Simulation summary

When Ag12GaSn3 (space group P4/mmm) is calculated with r2SCAN, the volume-normalized absorption cross section of a small nanosphere in water (400–700 nm) is 21 μm²/μm³ and the volume-normalized absorption cross section of a small nanosphere in water (700–1350 nm) is 1.7 μm²/μm³.
We ran r2SCAN+rVV10 on triclinic C11H10BrN3O (space group P-1) and found that its DOS effective mass md* of the conduction band is 8.4 m_0, its NC (300 K) is 6.1e+20 cm⁻³, its energy distance from the lowest conduction band to the next is 0.05 eV, its hole effective mass mp* is 23 m_0, its mdh* is 13 m_0 and its Nv at 300 K is 1.2e+21 cm⁻³.